ScZr₂Te₄ in C2/m, #12 / Ziman's formula (on r²SCAN's electron-phonon coupling, with PBEsol's spin-orbit correction) / r2SCAN phonon-limited temperature coefficient of resistivity α at room temperature with any correction for spin-orbit coupling 0.339 % per K
LuPdGa₂ in Cmcm, #63 / Ziman's formula (on r²SCAN's electron-phonon coupling, with PBEsol's spin-orbit correction) / r2SCAN phonon-limited temperature coefficient of resistivity α at room temperature with any correction for spin-orbit coupling 0.350 % per K
Sc₅Te₈ in C2/m, #12 / Ziman's formula (on r²SCAN's electron-phonon coupling, with PBEsol's spin-orbit correction) / r2SCAN phonon-limited temperature coefficient of resistivity α at room temperature with any correction for spin-orbit coupling 0.360 % per K
AuCdSb in F-43m / Ziman's formula (on r²SCAN's electron-phonon coupling, with PBEsol's spin-orbit correction) / r2SCAN phonon-limited temperature coefficient of resistivity α at room temperature with any correction for spin-orbit coupling 0.340 % per K
CdPb₂As₂ in R3̄m, #166 / Ziman's formula (on r²SCAN's electron-phonon coupling, with PBEsol's spin-orbit correction) / r2SCAN phonon-limited temperature coefficient of resistivity α at room temperature with any correction for spin-orbit coupling 0.341 % per K
full-Heusler MgPd₂Sb / Ziman's formula (on r²SCAN's electron-phonon coupling, with PBEsol's spin-orbit correction) / r2SCAN phonon-limited temperature coefficient of resistivity α at room temperature with any correction for spin-orbit coupling 0.339 % per K
Hf4MoIr3 in I4/mmm / Ziman's formula (on r²SCAN's electron-phonon coupling, with PBEsol's spin-orbit correction) / r2SCAN phonon-limited temperature coefficient of resistivity α at room temperature with any correction for spin-orbit coupling 0.348 % per K
Y₃As₂Te in P3̄m1, #164 / Ziman's formula (on r²SCAN's electron-phonon coupling, with PBEsol's spin-orbit correction) / r2SCAN phonon-limited temperature coefficient of resistivity α at room temperature with any correction for spin-orbit coupling 0.363 % per K
ZrW₇ in P4/mmm, #123, spin-orbit: if heavy / Ziman's formula (on r²SCAN's electron-phonon coupling, with PBEsol's spin-orbit correction) / r2SCAN phonon-limited temperature coefficient of resistivity α at room temperature with any correction for spin-orbit coupling 0.369 % per K
HfNb₂C₃ in P3̄m1, #164 / Ziman's formula (on r²SCAN's electron-phonon coupling, with PBEsol's spin-orbit correction) / r2SCAN phonon-limited temperature coefficient of resistivity α at room temperature with any correction for spin-orbit coupling 0.422 % per K
FeB-type HfSi / Ziman's formula (on r²SCAN's electron-phonon coupling, with PBEsol's spin-orbit correction) / r2SCAN phonon-limited temperature coefficient of resistivity α at room temperature with any correction for spin-orbit coupling 0.390 % per K
Sc3SbTe2 in R-3m, spin-orbit: if heavy / Ziman's formula (on r²SCAN's electron-phonon coupling, with PBEsol's spin-orbit correction) / r2SCAN phonon-limited temperature coefficient of resistivity α at room temperature with any correction for spin-orbit coupling 0.363 % per K
NaAuSn in Pnma, #62 / Ziman's formula (on r²SCAN's electron-phonon coupling, with PBEsol's spin-orbit correction) / r2SCAN phonon-limited temperature coefficient of resistivity α at room temperature with any correction for spin-orbit coupling 0.343 % per K
Ti₃SnN₂ in P6₃/mmc, #194 / Ziman's formula (on r²SCAN's electron-phonon coupling, with PBEsol's spin-orbit correction) / r2SCAN phonon-limited temperature coefficient of resistivity α at room temperature with any correction for spin-orbit coupling 0.435 % per K
TaVP in Pnma / Ziman's formula (on r²SCAN's electron-phonon coupling, with PBEsol's spin-orbit correction) / r2SCAN phonon-limited temperature coefficient of resistivity α at room temperature with any correction for spin-orbit coupling 0.381 % per K
Zr₁₀Al₃Sb₃ in P6̄2m, #189 / Ziman's formula (on r²SCAN's electron-phonon coupling, with PBEsol's spin-orbit correction) / r2SCAN phonon-limited temperature coefficient of resistivity α at room temperature with any correction for spin-orbit coupling 0.359 % per K
Sr₃Hg₂ in P4/mbm, #127 / Ziman's formula (on r²SCAN's electron-phonon coupling, with PBEsol's spin-orbit correction) / r2SCAN phonon-limited temperature coefficient of resistivity α at room temperature with any correction for spin-orbit coupling 0.337 % per K
MgPtGa₄ in Cmcm, #63 / Ziman's formula (on r²SCAN's electron-phonon coupling, with PBEsol's spin-orbit correction) / r2SCAN phonon-limited temperature coefficient of resistivity α at room temperature with any correction for spin-orbit coupling 0.345 % per K
Ti3Ta2B6 in Cmmm / Ziman's formula (on r²SCAN's electron-phonon coupling, with PBEsol's spin-orbit correction) / r2SCAN phonon-limited temperature coefficient of resistivity α at room temperature with any correction for spin-orbit coupling 0.487 % per K
Hf₂Mo₂C₃ in C2/m, #12 / Ziman's formula (on r²SCAN's electron-phonon coupling, with PBEsol's spin-orbit correction) / r2SCAN phonon-limited temperature coefficient of resistivity α at room temperature with any correction for spin-orbit coupling 0.427 % per K
CuSb₃ in R3̄m, #166 / Ziman's formula (on r²SCAN's electron-phonon coupling, with PBEsol's spin-orbit correction) / r2SCAN phonon-limited temperature coefficient of resistivity α at room temperature with any correction for spin-orbit coupling 0.341 % per K
Cu₂HfIn in Fm3̄m, #225 / Ziman's formula (on r²SCAN's electron-phonon coupling, with PBEsol's spin-orbit correction) / r2SCAN phonon-limited temperature coefficient of resistivity α at room temperature with any correction for spin-orbit coupling 0.347 % per K
Hf₂Nb₂C₃ in R3̄m, #166, spin-orbit: if heavy / Ziman's formula (on r²SCAN's electron-phonon coupling, with PBEsol's spin-orbit correction) / r2SCAN phonon-limited temperature coefficient of resistivity α at room temperature with any correction for spin-orbit coupling 0.466 % per K
ZrSiTe in P4/nmm / Ziman's formula (on r²SCAN's electron-phonon coupling, with PBEsol's spin-orbit correction) / r2SCAN phonon-limited temperature coefficient of resistivity α at room temperature with any correction for spin-orbit coupling 0.394 % per K
orthorhombic PtGe / Ziman's formula (on r²SCAN's electron-phonon coupling, with PBEsol's spin-orbit correction) / r2SCAN phonon-limited temperature coefficient of resistivity α at room temperature with any correction for spin-orbit coupling 0.346 % per K
Sc₂TaC₂ in C2/c, #15 / Ziman's formula (on r²SCAN's electron-phonon coupling, with PBEsol's spin-orbit correction) / r2SCAN phonon-limited temperature coefficient of resistivity α at room temperature with any correction for spin-orbit coupling 0.468 % per K
Zr₃PbO in Cmcm, #63 / Ziman's formula (on r²SCAN's electron-phonon coupling, with PBEsol's spin-orbit correction) / r2SCAN phonon-limited temperature coefficient of resistivity α at room temperature with any correction for spin-orbit coupling 0.362 % per K
W₂BeB in Amm2, #38 / Ziman's formula (on r²SCAN's electron-phonon coupling, with PBEsol's spin-orbit correction) / r2SCAN phonon-limited temperature coefficient of resistivity α at room temperature with any correction for spin-orbit coupling 0.403 % per K
ScHf4N4 in I4/m / Ziman's formula (on r²SCAN's electron-phonon coupling, with PBEsol's spin-orbit correction) / r2SCAN phonon-limited temperature coefficient of resistivity α at room temperature with any correction for spin-orbit coupling 0.437 % per K
Sn2S3 in P-3m1 / Ziman's formula (on r²SCAN's electron-phonon coupling, with PBEsol's spin-orbit correction) / r2SCAN phonon-limited temperature coefficient of resistivity α at room temperature with any correction for spin-orbit coupling 0.350 % per K
TlHfTe₂ in P3̄m1, #164 / Ziman's formula (on r²SCAN's electron-phonon coupling, with PBEsol's spin-orbit correction) / r2SCAN phonon-limited temperature coefficient of resistivity α at room temperature with any correction for spin-orbit coupling 0.339 % per K
W₂AlB₂ in Cmmm, #65, spin-orbit: if heavy / Ziman's formula (on r²SCAN's electron-phonon coupling, with PBEsol's spin-orbit correction) / r2SCAN phonon-limited temperature coefficient of resistivity α at room temperature with any correction for spin-orbit coupling 0.433 % per K